Calculated properties

(100)-oriented Au1 Pd1 Pt1 Ti1 surface (I-4m2), 3.9 Å thick layer
functional: PBEsol
surface energy: 2.05 J/m²

AuCu4 (I4/mmm), (110) surface, 5.8 Å film
functional: OFR2
remark: doubtful: it includes the strain energy of another functional's geometry
surface energy: 1.51 J/m²
expt.: Cu0.8Au0.2 (alloy): mean surface energy 1.16 J/m² (1123 K)

(0001)-oriented Co1 Fe6 surface (R-3m), 11.3 Å thick layer
functional: r²SCAN
remark: doubtful: it includes the strain energy of another functional's geometry
surface energy: 2.86 J/m²

(110)-oriented Ba1 K1 Sb1 surface (F-43m), 14.4 Å thick layer
functional: HSE06
surface energy: 0.35 J/m²

TiPd4 (I4/m), (001) surface, 7.7 Å film
functional: HSE06
remark: doubtful: it includes the strain energy of another functional's geometry
surface energy: 1.61 J/m²

(101)-oriented Ag2 Hg1 I4 surface (I-42m), 17.0 Å thick layer
functional: r²SCAN
surface energy: 0.11 J/m²

(10-10)-oriented Cu1 Ga1 La1 surface (P-62m), 12.2 Å thick layer
functional: r2SCAN+SOC
remark: doubtful: it includes the strain energy of another functional's geometry
surface energy: 1.09 J/m²

(001)-oriented Al2 Co1 Y1 surface (Cmcm), 10.5 Å thick layer
functional: PBEsol
surface energy: 1.74 J/m²

RhPt5Pd4 (P4/mmm), (110) surface, 3.9 Å film
functional: HSE06
remark: doubtful: it includes the strain energy of another functional's geometry
surface energy: 1.93 J/m²

(010)-oriented Nb1 W1 surface (Cmmm), 9.1 Å thick layer
functional: PBEsol
surface energy: 2.92 J/m²

(11-20)-oriented Ir1 Pt2 Sn4 surface (R-3m), 10.6 Å thick layer
functional: PBEsol
surface energy: 1.15 J/m²

(110)-oriented Cl2 F1 Rb1 surface (P4/mmm), 8.4 Å thick layer
functional: r2SCAN+rVV10
surface energy: 0.18 J/m²

IrAl3 (Cmcm), (001) surface, 8.4 Å film
functional: PET-OMAD-S (machine-learned potential)
surface energy: 1.91 J/m²

(100)-oriented Ag5 Cu2 surface (C2/m), 4.7 Å thick layer
functional: N12
remark: doubtful: it includes the strain energy of another functional's geometry
surface energy: 1.10 J/m²

(11-20)-oriented Au1 Ba2 P1 surface (R-3m), 13.9 Å thick layer
functional: r²SCAN
surface energy: 0.62 J/m²

(001)-oriented Ni1 Pt2 surface (I4/mmm), 22.0 Å thick layer
functional: MEAM (force field)
surface energy: 2.02 J/m²

(110)-oriented Al3 Fe4 Mn1 surface (P4/mmm), 9.9 Å thick layer
functional: PET-OMat-S (machine-learned potential)
surface energy: 2.09 J/m²

(10-10)-oriented Sr1 Te1 surface (P6_3/mmc), 8.0 Å thick layer
functional: r²SCAN
surface energy: 0.48 J/m²

(11-20)-oriented Hg1 S2 Sn1 surface (P-3m1), 3.6 Å thick layer
functional: PBEsol
surface energy: 0.20 J/m²

SrGaSb (Pnma), (010) surface, 9.7 Å film
functional: r²SCAN
surface energy: 0.71 J/m²

(001)-oriented Br3 Fe1 Tl1 surface (Pnma), 15.1 Å thick layer
functional: r²SCAN
surface energy: 0.13 J/m²

(010)-oriented Al5 Au1 Ir1 La1 surface (Imm2), 11.0 Å thick layer
functional: PET-OMAD-S (machine-learned potential)
surface energy: 1.30 J/m²

(10-10)-oriented Pd6 Sn1 Te2 surface (P-62m), 19.3 Å thick layer
functional: HSE06
remark: doubtful: it includes the strain energy of another functional's geometry
surface energy: 0.63 J/m²

BaVN3 (Cmcm), (100) surface, 6.4 Å film
functional: PET-OMat-S (machine-learned potential)
remark: doubtful: the cells may differ in a second way, such as a distortion that only some of them made, so their differences needn't come from the stated change
surface energy: 1.23 J/m²